Calculated properties

Within MACE-MPA-0 (machine-learned potential), Sc2SiO5 in Cmc21 (remark: without LO-TO splitting) is found to have a highest optical phonon frequency at Γ of 994 cm⁻¹.
Al4PAs3 in P-4m2 was studied in r²SCAN (remark: without LO-TO splitting), where its highest optical phonon frequency at Γ equals 438 cm⁻¹.
Sc2HfN in Immm, orthorhombic (+2.4% biaxial strain in the (001) plane, other dimensions held) was studied in GGA-PBEsol (remark: without LO-TO splitting), where its highest optical phonon frequency at Γ equals 491 cm⁻¹.
In2Te5 in I4/m (-4.5% biaxial strain in the (001) plane) was studied in PET-OMAD-S (machine-learned potential) (remark: without LO-TO splitting), where its highest optical phonon frequency at Γ equals 193 cm⁻¹.
Pt3Se4Te2 in P3m1 (+1.6% uniaxial strain along [11-20]) was studied in r²SCAN+D3(BJ) (remark: without LO-TO splitting), where its highest optical phonon frequency at Γ equals 216 cm⁻¹.
B20 PtAl in P213, cubic (+1.6% biaxial strain in the (111) plane, other dimensions held) was studied in HSE (remark: without LO-TO splitting), where its highest optical phonon frequency at Γ equals 330 cm⁻¹.
Rb2H2SSe in Pm, monoclinic was studied in r²SCAN (remark: without LO-TO splitting), where its highest optical phonon frequency at Γ equals 2652 cm⁻¹.
MgPt in P4/mmm, tetragonal was studied in PET-OMat-S (machine-learned potential) (remark: without LO-TO splitting), where its highest optical phonon frequency at Γ equals 260 cm⁻¹.
Within HSE, Hf2RuCu in Fm-3m, cubic (remark: without LO-TO splitting) is found to have a highest optical phonon frequency at Γ of 162 cm⁻¹.
Within vdW-DF, RhAu in I41/amd, tetragonal (remark: without LO-TO splitting) is found to have a highest optical phonon frequency at Γ of 174 cm⁻¹.
WTi5N3 in P3m1, trigonal was studied in GGA-PBEsol (remark: without LO-TO splitting), where its highest optical phonon frequency at Γ equals 644 cm⁻¹.
Ca2O2Cl3 in C2/m, monoclinic (-2% uniaxial strain along [100]) was studied in MACE-MPA-0 (machine-learned potential) (remark: doubtful: it relaxed to a cell whose proportions differ from the given one's by over 8%; without LO-TO splitting), where its highest optical phonon frequency at Γ equals 1083 cm⁻¹.
LuVN2 in P63/mmc, hexagonal was studied in GGA-PBEsol (remark: without LO-TO splitting), where its highest optical phonon frequency at Γ equals 705 cm⁻¹.
Within GGA-PBEsol, EuMg2Au in Cmcm, orthorhombic (remark: without LO-TO splitting) is found to have a highest optical phonon frequency at Γ of 238 cm⁻¹.
CaYAgS3 in C2/m, monoclinic was studied in SevenNet-l3i5 (machine-learned potential) (remark: without LO-TO splitting), where its highest optical phonon frequency at Γ equals 292 cm⁻¹.
Within GGA-PBEsol, Na2CdSTe in P3m1, trigonal (+1.12% shear strain between [1-100] and [0001]) (remark: without LO-TO splitting) is found to have a highest optical phonon frequency at Γ of 252 cm⁻¹.